DFT results

With PBEsol, we obtain for Cd substituting for In in MgInVO4 [Imma] (1 in 4) a ΔE_sub of 0.74 eV. With r2SCAN, we obtain for a Be-on-Pt substitution (Be_Pt) in 1T-platinum(IV) selenide [P-3m1] (1 of 9 replaced) (remark: doubtful: it includes the strain energy of another functional's geometry) a ΔE_sub of 0.95 eV. With LDA, we obtain for a Ga-on-Hg substitution (Ga_Hg) (3-fold site) in Cs2Hg3Sn2S8 [P-1] (1 of 6 replaced) (remark: doubtful: it includes the strain energy of another functional's geometry) a ΔE_sub of -0.41 eV. With OFR2, we obtain for a S-on-P substitution (S_P) in BaPdP [P213] (1 of 16 replaced) (remark: doubtful: it includes the strain energy of another functional's geometry) a ΔE_sub of -0.58 eV. Calculations on a Nb-on-vanadium substitution (Nb_V) (site 2 of 2) in HfV2MoO10 [Pmn21] (1 of 4 replaced) with HSE06 yield a ΔE_sub of -0.60 eV. With SevenNet-l3i5 (machine-learned potential), we obtain for In substituting for Sn (site 5 of 5) in Sn5Ge11 [Pm] (1 in 10) a ΔE_sub of 0.21 eV. With r2SCAN+rVV10, we obtain for a Ru-on-Pt substitution (Ru_Pt) in PtTe [R-3m] (1 of 14 replaced) (remark: doubtful) a ΔE_sub of 1.42 eV. Calculations on Cu substituting for Ag in La6AgGa [C2/m] (1 in 4) with SevenNet-l3i5 (machine-learned potential) (remark: doubtful: it relaxed to a cell whose proportions differ from the given one's by over 8%) yield a ΔE_sub of 0.16 eV. Calculations on a Sb-on-Se substitution (Sb_Se) (next to 1 Cd and 3 Hg) in Cd2HgSSe2 [P3m1] (1 of 8 replaced) with PET-OMat-S (machine-learned potential) yield a ΔE_sub of 1.31 eV. With r2SCAN+SOC, we obtain for a Sb-on-Al substitution (Sb_Al) (6-fold site) in δ-Al3Ni2 [P-3m1] (1 of 18 replaced) (remark: doubtful) a ΔE_sub of 1.43 eV. With PBEsol, we obtain for F substituting for N in HfZrN [P3m1] (1 in 9) a ΔE_sub of 0.49 eV. Calculations on a P-on-S substitution (P_S) (site 2 of 3) in K3HWOS4 [Pmn21] (1 of 16 replaced) with r2SCAN yield a ΔE_sub of 2.83 eV.